First-principles data

CePd5Al2 (space group I4/mmm); r²SCAN; enthalpy of formation: -0.9 eV atom⁻¹
Zr5Se4 (space group I4/m); r²SCAN; enthalpy of formation: -1.3 eV atom⁻¹
Ta4FeCu (space group P4/mcc); r²SCAN; enthalpy of formation: 0.0 eV atom⁻¹
rock-salt CrC, no spin; r²SCAN; enthalpy of formation: 0.3 eV atom⁻¹
α-BaCu2S2; r²SCAN; enthalpy of formation: -1.1 eV atom⁻¹
ScPd4In3 (space group I4/mmm); r²SCAN; enthalpy of formation: -0.7 eV atom⁻¹
AuSn5Se4 (space group I4/m); r2SCAN+rVV10; enthalpy of formation: -0.4 eV atom⁻¹
SiSeS (space group P21/c); r2SCAN+D4; enthalpy of formation: -0.6 eV atom⁻¹
orthorhombic LaYO3; r²SCAN; enthalpy of formation: -3.8 eV atom⁻¹
chalcopyrite ZnSnAs2; r²SCAN; enthalpy of formation: -0.3 eV atom⁻¹ [observed: formation enthalpy -58.6 kJ/mol]
BiSb3Te3 (space group R-3m); r2SCAN+rVV10; enthalpy of formation: -0.1 eV atom⁻¹
Zr15NiSi16 (space group Cm); r²SCAN; enthalpy of formation: -0.9 eV atom⁻¹
RhGe7Te16 (space group C2); r2SCAN+rVV10; enthalpy of formation: 0.0 eV atom⁻¹
ScNb3C4 (space group Cmmm); r²SCAN; enthalpy of formation: -0.7 eV atom⁻¹
VCrC (space group P21212); r²SCAN; enthalpy of formation: -0.3 eV atom⁻¹
Ho4OsTe (space group Pnma); r2SCAN+rVV10; enthalpy of formation: -0.7 eV atom⁻¹